Relaxed structures from a DFT study of these cases:
- Ge on Zn's site with added H near the interface of amorphous HfO2 on amorphous InGaZn4O7
- Ge on Zn's site near the interface of amorphous HfO2 on amorphous InGaZn4O7

They can include metastable forms and reference structures, such as a clean host or a free molecule. Learned potentials proposed many of the starting structures, and made any amorphous part.

A periodic cell (Ga11GeHHf40In11O157Zn43, charge +3), relaxed in r2SCAN:
264
Lattice="11 0 0 0 11 0 0 0 26.5684" pbc="T T T"
O 4.393 8.609 0.106
O 2.932 6.497 0.646
O 10.909 7.15 0.582
In 1.532 2.549 0.836
O 6.753 9.001 0.931
O 9.706 9.536 0.893
Zn 7.3 7.138 1.133
Zn 0.159 10.823 1.056
O 6.145 5.57 1.309
Zn 2.853 8.397 1.424
O 5.159 0.003 1.526
Zn 5.857 1.826 1.486
O 1.332 4.5 1.486
O 1.852 9.987 1.489
In 7.973 10.548 1.595
O 10.868 1.621 1.982
Zn 4.386 5.999 1.966
Zn 3.314 0.074 2.173
Zn 10.142 7.964 2.218
O 7.78 1.49 2.262
O 2.625 1.877 2.483
Zn 5.532 9.193 2.537
O 5.351 3.287 2.612
O 8.873 4.155 2.637
Ga 9.293 2.393 2.724
Zn 6.9 4.38 2.695
O 8.389 7.276 2.79
O 4.249 7.823 2.83
Zn 1.445 5.189 3.255
O 3.425 5.459 3.639
O 7.046 9.996 3.6
Zn 0.957 1.853 3.708
O 0.079 6.513 3.653
In 3.703 3.234 3.785
O 10.235 9.172 3.937
O 3.988 10.542 4.006
In 9.015 5.709 4.107
Zn 5.764 0.22 4.449
Zn 8.166 8.672 4.442
O 9.923 1.876 4.469
O 1.688 3.536 4.454
Ga 3.668 7.12 4.528
O 7.067 4.86 4.629
O 2.178 8.329 4.582
Zn 10.087 10.948 4.7
Ga 0.385 7.943 4.785
O 1.258 0.3 5.081
O 4.989 2.041 5.063
Ga 2.711 10.023 5.157
Zn 6.33 3.347 5.472
O 8.216 7.191 5.67
O 5.015 7.389 5.737
O 9.992 4.93 5.838
Zn 0.979 4.662 5.949
Zn 9.507 3.038 6.072
Zn 6.48 6.125 6.082
O 8.881 10.434 6.135
O 2.268 6.035 6.414
O 5.971 10.827 6.451
Ga 1.153 1.309 6.648
O 0.037 7.914 6.581
Zn 4.634 1.294 6.805
O 7.729 2.397 6.77
Zn 5.292 8.961 6.847
O 0.385 2.929 6.91
O 5.325 4.488 6.895
O 3.258 9.506 6.876
Ga 7.652 0.485 6.988
In 9.415 6.54 7.294
Zn 10.137 9.529 7.342
O 2.811 1.149 7.46
Zn 3.678 5.258 7.475
Zn 1.949 7.603 7.583
O 0.17 0.187 7.749
O 7.583 5.505 7.99
In 6.596 3.614 8.404
O 5.207 2.025 8.547
O 6.27 8.325 8.46
Ga 2.619 10.428 8.451
Zn 0.633 3.804 8.682
O 10.591 5.44 8.657
O 7.67 0.214 8.817
O 9.362 8.358 8.751
O 2.57 4.106 8.903
O 3.531 6.9 8.945
O 1.492 9.002 8.878
Zn 3.293 2.327 9.2
Ga 0.202 0.857 9.467
O 4.21 10.315 9.514
Zn 5.788 0.494 9.559
In 6.619 6.426 9.589
Zn 4.564 8.405 9.675
O 10.675 2.539 9.814
O 2.006 0.694 9.91
In 7.681 9.274 9.856
O 5.282 4.855 10.1
In 10.909 8.897 10.256
O 7.326 3.018 10.431
In 3.217 5.485 10.434
Ga 10.113 5.682 10.364
O 10.043 10.852 10.44
Zn 8.212 1.25 10.546
O 0.434 6.923 10.834
O 8.334 5.989 10.863
O 6.086 7.921 10.979
O 3.991 2.099 11.105
O 6.781 10.899 11.2
Zn 5.542 3.315 11.349
In 3.405 0.033 11.455
O 8.984 8.759 11.506
Zn 8.339 4.141 11.672
O 10.359 4.425 11.703
Zn 10.677 2.478 11.764
H 0.572 6.999 11.811
O 1.394 9.536 11.846
O 2.22 4.516 12.032
O 3.951 9.094 11.973
Zn 2.565 2.632 12.296
O 3.637 6.742 12.348
Zn 9.331 10.507 12.31
O 9.052 1.491 12.432
Zn 8.334 7.246 12.491
Ge 2.447 8.292 12.638
Ga 5.213 7.804 12.664
O 0.982 1.625 12.932
Zn 0.579 5.179 13.063
Zn 6.36 10.949 13.113
O 5.169 3.941 13.193
O 1.22 7.094 13.293
O 4.368 0.438 13.407
Zn 3.523 5.009 13.483
O 6.647 6.931 13.455
O 8.262 4.069 13.59
Zn 1.017 10.686 13.654
O 9.562 6.556 13.871
O 10.232 9.891 13.925
O 6.701 1.715 14.021
Zn 6.549 4.997 13.989
Ga 8.448 2.276 14.081
O 2.37 9.172 14.238
O 2.922 2.814 14.27
Zn 10.725 8.02 14.286
O 7.294 9.642 14.263
O 0 4.131 14.613
O 4.72 8.222 14.62
Hf 4.86 2.245 14.683
Zn 4.102 10.148 14.942
Hf 1.059 2.421 14.998
O 2.99 5.596 15.214
O 9.725 1.591 15.304
Hf 9.335 5.163 15.326
O 1.404 0.488 15.468
Hf 6.673 7.837 15.488
Hf 8.882 10.26 15.47
O 7.343 5.833 15.605
Hf 2.599 7.532 15.638
O 5.018 3.805 16.036
O 0.683 7.686 16.018
O 4.742 0.783 16.099
O 8.588 8.338 16.135
O 8.198 3.64 16.166
O 7.647 0.539 16.46
O 1.791 3.228 16.728
O 10.439 9.892 16.714
O 3.073 9.201 16.838
O 5.969 9.252 16.924
Hf 3.308 4.644 17.012
O 5.626 6.751 16.98
O 9.76 5.98 17.106
Hf 1.411 10.411 17.182
Hf 8.752 2.083 17.349
Hf 6.612 4.803 17.364
O 3.066 6.677 17.527
Hf 10.264 7.928 17.547
Hf 5.91 0.206 17.635
Hf 4.618 8.112 18.046
O 10.185 3.525 18.158
O 2.026 0.884 18.255
O 10.296 0.984 18.284
O 7.259 3.041 18.367
O 4.794 4.517 18.442
Hf 0.88 2.461 18.601
O 0.709 9.13 18.693
O 7.649 5.914 18.757
O 7.587 0.525 18.904
O 8.89 8.699 18.926
O 4.751 10.046 18.906
O 2.244 4.097 19.093
O 5.145 1.644 19.191
Hf 9.496 5.171 19.23
O 0.164 6.602 19.181
Hf 9.315 10.677 19.637
O 5.566 7.55 19.766
Hf 4.182 3.402 20.054
Hf 7.639 7.756 20.259
Hf 7.173 2.129 20.351
Hf 1.592 5.644 20.36
Hf 4.369 0.137 20.524
O 8.587 3.729 20.466
O 0.563 2.156 20.559
O 2.662 7.485 20.63
Hf 1.193 8.939 20.595
O 2.426 10.478 20.668
O 8.952 1.219 20.857
O 10.818 4.723 20.887
O 8.909 6.48 20.974
O 10.835 10.428 21.04
O 3.306 1.85 21.079
O 5.849 3.552 21.101
O 8.277 9.603 21.226
O 3.397 4.899 21.297
O 6.154 0.616 21.409
Hf 9.921 2.828 21.677
Hf 4.655 7.455 21.667
O 4.707 9.527 21.809
Hf 1.578 0.938 21.893
O 10.965 7.939 22.043
O 6.685 8.036 22.13
O 1.325 5.861 22.449
O 5.68 5.944 22.586
Hf 10.043 5.999 22.621
O 7.783 2.597 22.674
Hf 6.57 10.089 22.677
O 1.579 3.08 22.898
Hf 9.916 9.895 22.892
O 10.806 1.154 23.014
Hf 6.473 4.143 23.016
O 1.493 9.675 22.967
Hf 2.809 4.513 23.241
O 10.2 4.006 23.326
O 3.549 7.416 23.366
O 8.167 5.521 23.47
Hf 1.506 7.662 23.528
O 8.276 10.903 23.541
O 4.572 3.49 23.642
O 2.54 0.886 23.706
O 8.88 8.225 23.721
Hf 7.057 7.153 24.099
O 5.706 0.641 24.215
O 10.901 6.74 24.545
O 6.062 8.96 24.472
Hf 0.399 2.498 24.581
Hf 7.699 1.505 24.665
O 2.392 5.733 24.842
O 10.735 9.727 24.782
Hf 4.08 1.861 24.876
O 7.139 3.591 25.002
Zn 9.056 4.157 25.034
Hf 1.841 10.446 24.973
O 9.473 2.1 25.192
O 5.573 6.112 25.207
O 2.108 8.444 25.31
O 2.35 2.98 25.46
Hf 3.89 7.163 25.463
Hf 9.811 8.15 25.701
O 3.639 0.041 25.813
O 10.92 4.137 25.823
O 8.128 7.089 25.907
O 0.843 0.923 26.02
Hf 5.543 10.19 26.096
O 7.275 0.371 26.292
Zn 5.877 4.412 26.3
O 5.064 2.62 26.418
Hf 1.058 5.684 26.453

A periodic cell (Ga11GeHHf40In11O157Zn43, charge +3), relaxed in r2SCAN:
264
Lattice="11 0 0 0 11 0 0 0 26.5684" pbc="T T T"
O 4.379 8.584 0.169
O 10.913 7.13 0.558
O 2.939 6.463 0.669
In 1.536 2.487 0.87
O 9.71 9.514 0.851
O 6.739 8.969 0.961
Zn 7.308 7.109 1.121
Zn 0.19 10.769 1.055
O 6.157 5.541 1.307
Zn 5.875 1.792 1.482
O 1.321 4.447 1.5
Zn 2.86 8.345 1.512
O 5.159 10.976 1.549
O 1.847 9.929 1.588
In 7.979 10.506 1.593
O 10.884 1.564 1.993
Zn 4.412 5.981 1.998
Zn 3.323 0.023 2.211
Zn 10.159 7.939 2.19
O 7.796 1.444 2.267
O 2.643 1.827 2.505
O 5.377 3.247 2.608
O 8.901 4.109 2.611
Zn 5.524 9.13 2.588
Ga 9.31 2.346 2.727
Zn 6.925 4.342 2.683
O 8.415 7.236 2.761
O 4.239 7.76 2.904
Zn 1.46 5.137 3.26
O 3.441 5.38 3.626
O 0.109 6.494 3.616
O 7.063 9.957 3.607
Zn 0.971 1.799 3.727
In 3.729 3.19 3.788
O 10.239 9.153 3.912
O 4.035 10.494 4.031
In 9.058 5.666 4.075
Zn 5.809 0.221 4.432
Zn 8.19 8.62 4.407
O 9.933 1.832 4.473
O 1.709 3.482 4.454
O 7.12 4.804 4.616
Ga 3.618 6.983 4.638
O 2.189 8.295 4.609
Ga 0.39 7.928 4.748
Zn 10.094 10.907 4.73
O 1.282 0.253 5.092
O 5.018 1.999 5.056
Ga 2.741 9.982 5.164
Zn 6.366 3.303 5.468
O 8.279 7.146 5.622
O 5.066 7.334 5.719
O 10.068 4.895 5.799
Zn 1.058 4.629 5.942
Zn 9.531 3.02 6.063
Zn 6.528 6.07 6.057
O 8.936 10.378 6.193
O 2.414 6.019 6.288
O 6.023 10.822 6.444
O 0.089 7.864 6.556
Ga 1.179 1.267 6.657
Zn 5.403 8.956 6.689
Zn 4.655 1.272 6.806
O 7.761 2.361 6.774
O 0.414 2.892 6.889
O 5.31 4.413 6.85
O 3.298 9.463 6.889
Ga 7.709 0.458 7.007
In 9.47 6.489 7.249
Zn 10.223 9.468 7.399
O 2.837 1.114 7.47
Zn 2.013 7.639 7.451
Zn 3.72 5.215 7.571
O 0.199 0.155 7.758
O 7.637 5.44 7.858
O 6.374 8.303 8.306
In 6.557 3.583 8.401
Ga 2.637 10.401 8.473
O 5.194 1.955 8.572
O 10.602 5.375 8.638
Zn 0.547 3.688 8.682
O 7.707 0.192 8.847
O 9.442 8.252 8.776
O 1.494 8.97 8.84
O 2.48 4.122 8.935
O 3.45 6.863 8.857
Zn 3.283 2.353 9.224
Zn 4.631 8.319 9.339
Ga 0.224 0.753 9.501
In 6.713 6.379 9.452
Zn 5.779 0.414 9.559
O 4.205 10.202 9.583
O 10.626 2.42 9.826
In 7.787 9.242 9.805
O 2.04 0.67 9.914
O 5.351 4.844 9.865
Ga 10.165 5.713 10.347
In 0.045 8.71 10.343
In 2.593 5.735 10.388
O 7.287 3.024 10.45
O 10.169 10.654 10.459
Zn 8.11 1.273 10.595
O 6.09 7.916 10.745
O 8.361 6.014 10.824
O 0.618 6.748 10.916
O 3.946 2.121 11.123
Zn 5.423 3.456 11.25
O 6.771 10.858 11.206
In 3.415 0.005 11.484
O 8.977 8.707 11.527
Zn 8.327 4.159 11.621
O 10.316 4.397 11.666
Zn 10.67 2.481 11.766
O 1.584 9.516 11.825
O 2.118 4.562 12.069
O 3.577 6.814 12.205
Zn 2.532 2.678 12.314
Ga 5.239 7.724 12.321
Zn 9.366 10.48 12.256
O 9.043 1.454 12.415
O 4.146 9.2 12.408
Zn 8.305 7.215 12.495
Ge 2.535 8.379 12.806
Zn 0.448 5.506 12.9
O 0.944 1.651 12.983
O 5.11 4.032 13.148
Zn 6.295 10.991 13.095
O 4.332 0.563 13.427
Zn 3.476 5.095 13.39
O 6.509 6.992 13.395
O 8.276 4.113 13.569
O 1.442 7.21 13.654
O 9.624 6.584 13.799
Zn 0.973 10.789 13.809
O 10.184 9.931 13.947
O 6.673 1.786 13.976
Ga 8.427 2.304 14.025
Zn 6.524 4.994 13.965
O 2.88 2.86 14.282
Zn 10.725 8.071 14.316
O 7.106 9.627 14.275
O 2.335 9.416 14.364
Hf 4.815 2.307 14.66
O 0.165 4.412 14.655
Zn 4.107 10.219 14.94
Hf 0.97 2.519 15.006
O 4.446 8.114 15.043
H 1.746 5.178 15.052
O 2.672 5.511 15.204
O 9.794 1.894 15.263
Hf 9.327 5.188 15.306
Hf 8.748 10.18 15.441
O 7.298 5.875 15.517
Hf 6.527 7.837 15.459
O 1.266 0.616 15.62
Hf 2.494 7.661 15.719
O 4.963 3.918 16.007
O 4.757 0.85 16.095
O 0.551 7.79 16.115
O 8.488 8.29 16.075
O 8.169 3.727 16.202
O 7.678 0.626 16.361
O 1.76 3.286 16.747
O 10.246 9.931 16.751
O 5.953 9.329 16.894
Hf 3.316 4.625 17.113
O 9.674 5.991 17.102
O 5.734 6.787 17.099
O 2.818 9.211 17.104
Hf 8.796 2.125 17.325
Hf 1.218 10.535 17.317
Hf 6.638 4.857 17.366
O 3.129 6.64 17.458
Hf 5.95 0.268 17.623
Hf 10.117 7.949 17.565
Hf 4.613 8.186 18.016
O 10.421 1.003 18.222
O 10.18 3.547 18.18
O 2.082 0.957 18.313
O 7.292 3.048 18.362
O 4.839 4.49 18.463
Hf 0.908 2.51 18.609
O 7.685 0.54 18.823
O 7.635 5.917 18.82
O 8.684 8.723 18.856
O 0.334 9.318 18.87
O 4.804 10.09 18.892
O 2.29 4.149 19.085
O 5.19 1.662 19.191
O 0.151 6.633 19.156
Hf 9.481 5.181 19.261
Hf 9.403 10.618 19.603
O 5.516 7.596 19.765
Hf 4.221 3.423 20.093
Hf 7.211 2.113 20.318
Hf 7.601 7.762 20.27
Hf 1.586 5.692 20.35
Hf 4.37 0.153 20.504
O 8.578 3.749 20.495
O 0.595 2.222 20.578
O 2.642 7.524 20.585
O 2.417 10.529 20.614
Hf 1.188 8.987 20.664
O 9.001 1.224 20.784
O 10.821 4.75 20.885
O 8.915 6.514 20.984
O 3.336 1.876 21.09
O 5.887 3.535 21.117
O 10.873 10.513 21.134
O 8.391 9.572 21.207
O 3.435 4.974 21.27
O 6.182 0.591 21.372
Hf 9.92 2.829 21.688
Hf 4.64 7.468 21.661
O 4.646 9.556 21.825
Hf 1.582 0.974 21.878
O 10.957 7.979 22.065
O 6.65 8.109 22.136
O 1.328 5.896 22.429
O 5.734 5.96 22.55
Hf 10.044 6.004 22.624
O 7.811 2.576 22.684
Hf 6.47 10.14 22.745
O 1.653 9.63 22.92
Hf 9.836 9.888 22.859
O 10.824 1.222 23.016
O 1.654 3.15 22.951
Hf 6.512 4.143 23.015
Hf 2.867 4.603 23.225
O 10.221 4.016 23.325
O 3.536 7.307 23.356
O 8.174 5.516 23.476
Hf 1.495 7.67 23.549
O 8.234 10.897 23.545
O 2.523 0.919 23.702
O 4.594 3.516 23.657
O 8.847 8.215 23.718
Hf 7.036 7.153 24.079
O 5.693 0.627 24.186
O 10.887 6.724 24.532
O 5.989 8.93 24.505
Hf 0.438 2.504 24.591
Hf 7.708 1.51 24.694
O 10.788 9.654 24.695
Hf 4.072 1.878 24.877
O 2.381 5.714 24.873
Hf 1.861 10.438 24.928
O 7.163 3.588 25.003
Zn 9.077 4.152 25.031
O 9.489 2.08 25.189
O 5.563 6.092 25.193
O 2.152 8.446 25.308
O 2.365 2.935 25.541
Hf 3.885 7.154 25.494
Hf 9.806 8.131 25.678
O 3.64 0.031 25.8
O 10.92 4.121 25.827
O 8.117 7.082 25.891
O 0.842 0.869 26.009
Hf 5.517 10.163 26.143
O 7.26 0.341 26.293
Zn 5.885 4.402 26.293
O 5.113 2.585 26.399
Hf 1.066 5.644 26.483

A periodic cell (Ga11GeHf40In11O157Zn43, charge +2), relaxed in r2SCAN:
263
Lattice="11 0 0 0 11 0 0 0 26.5684" pbc="T T T"
O 4.367 8.595 0.141
O 10.896 7.136 0.567
O 2.917 6.481 0.668
In 1.53 2.511 0.853
O 9.699 9.522 0.875
O 6.727 8.981 0.956
Zn 7.297 7.122 1.137
Zn 0.169 10.79 1.062
O 6.141 5.555 1.32
Zn 5.86 1.806 1.489
O 1.304 4.468 1.491
Zn 2.854 8.368 1.502
O 5.15 10.988 1.536
O 1.839 9.954 1.566
In 7.964 10.52 1.6
O 10.876 1.592 1.988
Zn 4.397 6.011 2.003
Zn 3.313 0.053 2.196
Zn 10.151 7.952 2.207
O 7.791 1.466 2.26
O 2.632 1.859 2.498
O 5.372 3.26 2.622
O 8.886 4.134 2.635
Zn 5.513 9.159 2.583
Ga 9.301 2.371 2.726
Zn 6.91 4.367 2.705
O 8.402 7.26 2.777
O 4.23 7.79 2.904
Zn 1.451 5.166 3.253
O 3.434 5.415 3.64
O 0.099 6.516 3.631
O 7.05 9.98 3.609
Zn 0.963 1.84 3.727
In 3.721 3.216 3.798
O 10.241 9.17 3.926
O 4.011 10.529 4.019
In 9.037 5.698 4.102
Zn 8.181 8.661 4.437
Zn 5.785 0.218 4.462
O 9.936 1.86 4.468
O 1.701 3.522 4.457
O 7.095 4.847 4.634
O 2.179 8.32 4.604
Ga 3.617 7.02 4.657
Zn 10.109 10.934 4.723
Ga 0.384 7.942 4.777
O 1.281 0.29 5.098
O 5.006 2.022 5.068
Ga 2.73 10.006 5.161
Zn 6.349 3.337 5.488
O 8.267 7.181 5.645
O 10.055 4.929 5.818
O 5.05 7.386 5.756
Zn 1.051 4.672 5.957
Zn 9.533 3.048 6.064
Zn 6.508 6.112 6.097
O 8.926 10.411 6.167
O 2.407 6.063 6.322
O 6.005 10.829 6.462
O 0.079 7.892 6.582
Ga 1.177 1.293 6.672
Zn 4.65 1.294 6.817
O 7.76 2.395 6.756
Zn 5.339 8.963 6.846
O 0.414 2.921 6.886
O 5.304 4.461 6.859
O 3.272 9.5 6.887
Ga 7.696 0.489 6.987
In 9.439 6.521 7.291
Zn 10.193 9.507 7.394
O 2.83 1.16 7.501
Zn 2.021 7.671 7.508
Zn 3.733 5.285 7.604
O 0.206 0.173 7.77
O 7.582 5.536 7.916
In 6.572 3.655 8.418
O 5.215 2.025 8.547
O 6.314 8.34 8.466
Ga 2.647 10.43 8.486
O 10.553 5.359 8.646
Zn 0.56 3.713 8.684
O 7.721 0.216 8.814
O 9.406 8.296 8.765
O 2.488 4.157 8.938
O 3.486 6.914 8.924
O 1.506 9.005 8.879
Zn 3.319 2.409 9.206
Zn 5.842 0.491 9.518
Ga 0.237 0.752 9.526
O 4.265 10.308 9.498
In 6.667 6.439 9.577
Zn 4.584 8.383 9.659
O 10.661 2.434 9.83
O 5.354 4.848 9.902
In 7.751 9.278 9.864
O 2.043 0.653 9.967
In 10.973 8.706 10.314
O 7.334 3.017 10.435
In 2.64 5.736 10.429
Ga 10.21 5.706 10.379
O 10.066 10.709 10.415
Zn 8.233 1.271 10.542
O 8.395 6.011 10.837
O 0.674 6.754 10.851
O 6.066 7.922 10.971
O 3.992 2.164 11.097
O 6.804 10.889 11.182
Zn 5.494 3.467 11.281
In 3.538 0.085 11.442
O 9.001 8.706 11.529
Zn 8.351 4.159 11.631
O 10.346 4.402 11.697
Zn 10.71 2.495 11.778
O 1.247 9.433 11.911
O 3.885 9.111 11.96
O 2.138 4.531 12.086
Zn 2.561 2.669 12.285
O 3.567 6.767 12.273
Zn 9.42 10.469 12.282
O 9.091 1.457 12.406
Zn 8.33 7.211 12.499
Ga 5.164 7.798 12.623
Ge 2.39 8.303 12.67
O 1.002 1.626 12.938
Zn 0.494 5.391 13.013
Zn 6.403 10.959 13.091
O 5.158 3.979 13.166
O 4.429 0.463 13.385
Zn 3.497 5.054 13.435
O 6.621 6.945 13.43
O 8.264 4.083 13.574
O 1.399 7.109 13.656
Zn 1.015 10.718 13.661
O 9.648 6.561 13.833
O 6.726 1.726 14.003
Ga 8.468 2.28 14.012
Zn 6.542 5.006 13.98
O 10.216 9.92 13.97
O 2.398 9.304 14.234
O 2.947 2.806 14.269
Zn 10.735 8.062 14.33
O 7.247 9.646 14.285
O 0.006 4.153 14.597
O 4.672 8.193 14.596
Hf 4.888 2.267 14.662
Zn 4.117 10.17 14.926
Hf 1.085 2.469 14.985
O 3.06 5.598 15.213
O 9.665 1.617 15.304
Hf 9.351 5.164 15.308
O 1.312 0.532 15.496
Hf 6.65 7.849 15.465
Hf 8.841 10.289 15.477
O 7.354 5.866 15.574
Hf 2.59 7.55 15.57
O 5.06 3.815 16.024
O 4.736 0.8 16.077
O 0.704 7.932 16.115
O 8.577 8.342 16.111
O 8.192 3.706 16.198
O 7.607 0.563 16.479
O 1.813 3.243 16.736
O 3.09 9.2 16.823
O 10.315 9.982 16.819
O 5.943 9.255 16.908
Hf 3.325 4.664 16.994
O 5.618 6.745 16.969
O 9.802 6.014 17.058
Hf 1.37 10.348 17.129
Hf 8.735 2.107 17.321
Hf 6.616 4.811 17.337
O 3.042 6.677 17.509
Hf 5.879 0.208 17.634
Hf 10.218 7.952 17.559
Hf 4.592 8.105 18.027
O 10.203 3.565 18.121
O 1.945 0.832 18.223
O 10.222 1.064 18.344
O 7.232 3.016 18.355
O 4.795 4.515 18.437
Hf 0.868 2.45 18.585
O 7.666 5.914 18.73
O 0.651 9.158 18.722
O 7.533 0.472 18.936
O 8.842 8.696 18.941
O 4.731 10.034 18.91
O 2.23 4.089 19.116
O 5.114 1.639 19.186
Hf 9.498 5.165 19.218
O 0.139 6.606 19.189
Hf 9.298 10.676 19.616
O 5.544 7.535 19.765
Hf 4.17 3.412 20.046
Hf 7.155 2.109 20.338
Hf 7.611 7.749 20.271
O 8.579 3.706 20.438
Hf 1.573 5.647 20.35
Hf 4.347 0.131 20.521
O 0.549 2.168 20.559
O 2.639 7.491 20.623
Hf 1.175 8.952 20.608
O 2.402 10.5 20.656
O 8.919 1.195 20.875
O 10.797 4.725 20.888
O 8.874 6.464 20.984
O 3.292 1.861 21.072
O 5.84 3.54 21.102
O 10.808 10.432 21.051
O 8.261 9.588 21.247
O 3.407 4.935 21.288
O 6.121 0.613 21.422
Hf 9.894 2.813 21.672
Hf 4.629 7.436 21.661
O 4.672 9.515 21.809
Hf 1.566 0.956 21.882
O 10.937 7.942 22.047
O 6.648 8.035 22.14
O 1.308 5.862 22.441
O 5.678 5.932 22.591
Hf 10.028 5.986 22.614
O 7.778 2.595 22.68
Hf 6.528 10.086 22.691
O 1.597 3.099 22.922
O 1.53 9.652 22.944
Hf 9.861 9.886 22.87
O 10.802 1.163 23.015
Hf 6.46 4.128 23.019
Hf 2.819 4.545 23.23
O 10.192 3.992 23.317
O 3.526 7.359 23.365
O 8.155 5.507 23.486
Hf 1.483 7.659 23.526
O 8.243 10.897 23.551
O 2.532 0.887 23.695
O 4.558 3.486 23.652
O 8.841 8.218 23.723
Hf 7.026 7.14 24.099
O 5.685 0.632 24.222
O 10.879 6.73 24.534
O 6.023 8.946 24.487
Hf 0.391 2.497 24.586
Hf 7.68 1.497 24.68
O 10.734 9.693 24.741
Hf 4.062 1.854 24.883
O 2.373 5.71 24.861
Hf 1.827 10.437 24.94
O 7.119 3.579 25.009
Zn 9.038 4.153 25.02
O 9.458 2.089 25.19
O 5.546 6.105 25.219
O 2.106 8.442 25.302
O 2.331 2.947 25.498
Hf 3.861 7.156 25.486
Hf 9.793 8.136 25.686
O 3.616 0.026 25.813
O 10.896 4.132 25.816
O 8.108 7.082 25.905
O 0.824 0.887 26.013
Hf 5.515 10.172 26.12
O 7.256 0.351 26.3
Zn 5.858 4.404 26.311
O 5.054 2.604 26.424
Hf 1.044 5.658 26.467
